Within GGA-PBEsol, trigonal NaLiTiF6 (P312) is found to have a cell volume per atom of 11.5 Å³ per atom. Within r²SCAN+rVV10, the neutral point defect V_{Cu} in tetragonal Ti2Rh9Cu (P4/mmm) (supercell of 48 atoms) is found to have a DOS within ~0.4 eV of E_F of 0.883 states/eV per atom. double perovskite Ba2CaTeO6(110) (8.9 Å slab) was studied in GGA-PBEsol, where its surface energy σ equals 1.14 J/m^2. tetragonal LiAlS2 (I-42d) was studied in PET-MAD-S 1.6 (machine-learned potential), where its ΔH_f equals -1.50 eV atom⁻¹. The point defect Ga_{Zn} (12-fold site) in monoclinic Sc2Cu2Zn3 (C2/m) (1/12 substitution) was studied in r²SCAN+rVV10, where its DOS within ~0.4 eV of E_F equals 0.564 states/eV per atom. Within HSE, hexagonal K2AgAuTe2(11-20) (P-6m2) (7.0 Å slab) is found to have a computed energy gap of 2.23 eV. The point defect B_{S} in B1 ScS (x_B = 3.7%) was studied in HSE, where its DOS within ~0.4 eV of E_F equals 0.387 states/eV per atom. Within r²SCAN, orthorhombic HfWTi2O8(100) (Cmmm) (9.9 Å slab) (remark: doubtful: the cells may differ in a second way, such as a distortion that only some of them made, so their differences needn't come from the stated change) is found to have a DOS within ~0.2 eV of E_F of 0.373 states/eV per atom. monoclinic GaAlPSb (P2/m) was studied in LDA (remark: doubtful: it includes the strain energy of another functional's geometry), where its ΔH_f equals -0.03 eV atom⁻¹. Zn substituting for Al in In3Ga3Al2P8 (P222) (1 in 4) was studied in r²SCAN+SOC, where its substitution energy equals 1.49 eV. Within r²SCAN+D3(BJ), a 2D slab of rhombohedral UO2F2 (R-3m) (2 ML) is found to have a cleaving energy of 0.21 J/m^2. Within r²SCAN, the point defect Nb_{Ta} in tetragonal TaMoN (P4/nmm) (1/8 substitution) is found to have a substitution energy of -0.07 eV. Within r²SCAN, the point defect As_{Al} (3-fold site) in orthorhombic NiAl3 (Pnma) (1/24 substitution) is found to have a DOS within ~0.4 eV of E_F of 0.265 states/eV per atom. tetragonal CsRbPdH4 (I-4m2) was studied in GGA-PBEsol, where its polycrystalline longitudinal sound velocity equals 2.429 km/s, its aggregate shear-wave velocity V_S equals 1.258 km/s and its Debye temperature Θ_D from the average sound velocity equals 148.9 K. Within rSCAN, a neutral P vacancy (site 5 of 5) in In6P5As (Pm) (24-atom cell, from the pure elements) (remark: doubtful: it includes the strain energy of another functional's geometry) is found to have a defect formation energy of 2.76 eV. tetragonal Fe4PtPd2Ni3(110) (P4mm) (7.4 Å slab) was studied in GGA-PBEsol, where its vacuum work function equals 4.85 eV.